1. a-InGaZnO (In:Ga:Zn = 2:1:1), O atom (bonded to 1 In, 1 Ga and 1 Zn at 1.84 to 2.03 Å), defect-free, melt-quenched sample 3: r2SCAN meta-GGA (remark: such values missed their lab check; a learned potential made the glass) quadrupole coupling C_Q of ¹⁷O 3.73 MHz, field-gradient asymmetry η 0.49
2. a-InGaZnO (In:Ga:Zn = 5:1:3), O atom (bonded to 3 In and 1 Zn; 3.48 Å from the defect) at an O vacancy (charge 0; the missing O was bonded to 2 In and 1 Zn; nearest metals In at 1.4 Å, In at 2.1 Å, Zn at 2.2 Å, In at 3.2 Å and Zn at 3.3 Å): r2SCAN meta-GGA (remark: such values missed their lab check; a learned potential made the glass) quadrupole coupling C_Q of ¹⁷O -1.03 MHz, field-gradient asymmetry η 0.25
3. low-density a-InGaZnO4 model with ρ = 4.75 g·cm⁻³, O atom (bonded to 1 In, 1 Ga and 1 Zn; 2.70 Å from the defect) at an O vacancy holding one H (charge +1; as H on metal; the missing O was bonded to 1 In, 1 Ga and 1 Zn; nearest metals In at 2.0 Å, Zn at 2.0 Å, Ga at 3.4 Å, In at 3.6 Å and Zn at 4.1 Å): r2SCAN meta-GGA (remark: such values missed their lab check; a learned potential made the glass) quadrupole coupling C_Q of ¹⁷O 5.07 MHz, field-gradient asymmetry η 0.06
4. a-InGaZnO (In:Ga:Zn = 1:1:2), O atom (bonded to 1 In, 2 Ga and 1 Zn; 3.11 Å from the defect) at interstitial H (charge -1; as H on metal; nearest metals Zn at 1.7 Å, Zn at 1.7 Å, Ga at 2.5 Å, Zn at 3.0 Å and Ga at 3.2 Å): HSE06 on r2SCAN geometries (remark: such values missed their lab check; a learned potential made the glass; usually not the lowest form at this charge) quadrupole coupling C_Q of ¹⁷O 3.17 MHz
5. amorphous Ga2O3, O atom (bonded to 3 Ga; 2.41 Å from the defect) at interstitial H (charge -1; as H on metal; nearest metals Ga at 1.5 Å, Ga at 2.3 Å, Ga at 3.0 Å, Ga at 3.4 Å and Ga at 3.5 Å): LAK on r2SCAN geometries (remark: such values missed their lab check; a learned potential made the glass; usually not the lowest form at this charge; includes a lasting rearrangement of the glass) quadrupole coupling C_Q of ¹⁷O 6.28 MHz
6. indium gallium oxide (amorphous, 2 In per 1 Ga), O atom (bonded to 2 In and 1 Ga; to 3 In and 1 Ga without the defect; 1.77 Å from the defect) at an O vacancy (charge +2; the missing O was bonded to 3 In and 1 Ga; nearest metals In at 2.1 Å, Ga at 2.1 Å, In at 2.4 Å, In at 2.7 Å and Ga at 3.1 Å): r2SCAN meta-GGA (remark: such values missed their lab check; a learned potential made the glass) quadrupole coupling C_Q of ¹⁷O 4.94 MHz, field-gradient asymmetry η 0.45
7. a-InGaZnO (In:Ga:Zn = 3:1:2), O atom (bonded to 3 In and 1 Ga; 3.06 Å from the defect) at an O vacancy (charge 0; the missing O was bonded to 1 In, 1 Ga and 2 Zn; nearest metals Ga at 1.7 Å, Zn at 1.8 Å, Zn at 1.9 Å, In at 2.6 Å and Ga at 3.3 Å): r2SCAN meta-GGA (remark: such values missed their lab check; a learned potential made the glass) quadrupole coupling C_Q of ¹⁷O 3.09 MHz, field-gradient asymmetry η 0.74
8. amorphous In-Ga-Zn oxide (In:Ga:Zn = 4:2:3), O atom (bonded to 3 In and 1 Ga; to 2 In and 1 Ga without the defect; 2.85 Å from the defect) at an O vacancy (charge 0; the missing O was bonded to 1 In, 1 Ga and 1 Zn; nearest metals In at 1.4 Å, Zn at 1.9 Å, Zn at 2.7 Å, Ga at 3.1 Å and In at 3.4 Å): HSE06 on r2SCAN geometries (remark: such values missed their lab check; a learned potential made the glass) quadrupole coupling C_Q of ¹⁷O -3.04 MHz